1. KAg3Sn4Ge3Si3As12 (P1, triclinic): phonons at Γ and the response to a field (r2SCAN+rVV10) static dielectric constant used in AMSET 17.9, effective PO phonon energy ħω_PO 12 meV
2. NaInSb2 (P-42_1m, tetragonal), temperature: 600, bands: hse06, carriers: holes, doping: 19: phonons at Γ and the response to a field (r2SCAN+rVV10) static dielectric constant used in AMSET 17.8, effective PO phonon energy ħω_PO 15 meV
3. SiTe2 (Fdd2), temperature: 900, bands: hse06, carriers: electrons, doping: 19: phonons at Γ and the response to a field (r2SCAN) static dielectric constant used in AMSET 8.4, effective PO phonon energy ħω_PO 19 meV
4. Rb4HgGa12Sb6P4 (I-43m), temperature: 900, bands: hse06, carriers: electrons, doping: 19: phonons at Γ and the response to a field (r2SCAN) static dielectric constant used in AMSET 17.3, effective PO phonon energy ħω_PO 19 meV
5. Cu3Sn2Ge3P6 (I-43m, cubic), temperature: 600, bands: hse06, carriers: electrons, doping: 19: phonons at Γ and the response to a field (r2SCAN) static dielectric constant used in AMSET 27.6, effective PO phonon energy ħω_PO 18 meV
6. ordered SnTe0.75Se0.25 (Pm, monoclinic), temperature: 900, bands: hse06, carriers: electrons, doping: 19: phonons at Γ and the response to a field (r2SCAN+rVV10) static dielectric constant used in AMSET 36.4, effective PO phonon energy ħω_PO 16 meV
7. AgAuAs2Te2 (P21/c), temperature: 600, bands: hse06, carriers: holes, doping: 19: phonons at Γ and the response to a field (r2SCAN+rVV10) static dielectric constant used in AMSET 26.3, effective PO phonon energy ħω_PO 12 meV
8. Li5SrMgBi2Sb (R3m, rhombohedral), temperature: 600, bands: hse06, carriers: electrons, doping: 19: phonons at Γ and the response to a field (r2SCAN+rVV10) static dielectric constant used in AMSET 20.1, effective PO phonon energy ħω_PO 25 meV
9. kesterite-type copper zinc germanium sulfide: phonons at Γ and the response to a field (r2SCAN) static dielectric constant used in AMSET 10.4, effective PO phonon energy ħω_PO 39 meV
10. YAgTe2 (P-42_1m, tetragonal), temperature: 600, bands: hse06, carriers: holes, doping: 19: phonons at Γ and the response to a field (r2SCAN+rVV10) static dielectric constant used in AMSET 17.3, effective PO phonon energy ħω_PO 21 meV
11. RbNbSe3 (P2_12_12_1, orthorhombic), temperature: 600, bands: hse06, carriers: electrons, doping: 19: phonons at Γ and the response to a field (r2SCAN+rVV10) static dielectric constant used in AMSET 24.4, effective PO phonon energy ħω_PO 17 meV
12. Tl2ZnSiTe4 (I-42m, tetragonal), temperature: 600, bands: hse06, carriers: holes, doping: 19: phonons at Γ and the response to a field (r2SCAN) static dielectric constant used in AMSET 32.4, effective PO phonon energy ħω_PO 8 meV
13. CaPb4Se5 (I4/mmm, tetragonal), temperature: 600, bands: hse06, carriers: holes, doping: 19: phonons at Γ and the response to a field (r2SCAN+rVV10) static dielectric constant used in AMSET 86.5, effective PO phonon energy ħω_PO 19 meV
14. KTl3Cu4O4 (C2, monoclinic), temperature: 300, bands: hse06, carriers: holes, doping: 19: phonons at Γ and the response to a field (r2SCAN+U) static dielectric constant used in AMSET 12.5, effective PO phonon energy ħω_PO 21 meV
15. WFeGe (F-43m, cubic), temperature: 900, bands: hse06, carriers: holes, doping: 19: phonons at Γ and the response to a field (r2SCAN) static dielectric constant used in AMSET 44.7, effective PO phonon energy ħω_PO 47 meV
16. Tl3AsS3 (R3m, rhombohedral), temperature: 600, bands: hse06, carriers: electrons, doping: 19: phonons at Γ and the response to a field (r2SCAN+rVV10) static dielectric constant used in AMSET 22.4, effective PO phonon energy ħω_PO 18 meV
17. GaGe2SbTe6 (R3), temperature: 600, bands: hse06, carriers: holes, doping: 19: phonons at Γ and the response to a field (r2SCAN+rVV10) static dielectric constant used in AMSET 31.0, effective PO phonon energy ħω_PO 16 meV
18. CsNa2Sn3Sb3 (P3m1), temperature: 600, bands: hse06, carriers: electrons, doping: 19: phonons at Γ and the response to a field (r2SCAN+rVV10) static dielectric constant used in AMSET 14.0, effective PO phonon energy ħω_PO 15 meV
19. ordered Mg0.5Cd0.5Se2 (P2_1/c, monoclinic), temperature: 600, bands: hse06, carriers: holes, doping: 19: phonons at Γ and the response to a field (r2SCAN+rVV10) static dielectric constant used in AMSET 12.5, effective PO phonon energy ħω_PO 22 meV
20. InSbTeSe2 (R3m), temperature: 900, bands: hse06, carriers: holes, doping: 19: phonons at Γ and the response to a field (r2SCAN) static dielectric constant used in AMSET 54.8, effective PO phonon energy ħω_PO 19 meV
21. BiSbTe4 (P3m1), temperature: 600, bands: hse06, carriers: holes, doping: 19: phonons at Γ and the response to a field (r2SCAN) static dielectric constant used in AMSET 93.3, effective PO phonon energy ħω_PO 17 meV
22. In2GaAlSiTe4 (P1), temperature: 600, bands: hse06, carriers: electrons, doping: 19: phonons at Γ and the response to a field (r2SCAN+rVV10) static dielectric constant used in AMSET 12.1, effective PO phonon energy ħω_PO 22 meV
23. cesium auride (Fm-3m, cubic), temperature: 600, bands: hse06, carriers: electrons, doping: 19: phonons at Γ and the response to a field (r2SCAN+rVV10) static dielectric constant used in AMSET 6.1, effective PO phonon energy ħω_PO 9 meV
24. LaCuTeSe (P21/c): phonons at Γ and the response to a field (r2SCAN+rVV10) static dielectric constant used in AMSET 21.0, effective PO phonon energy ħω_PO 19 meV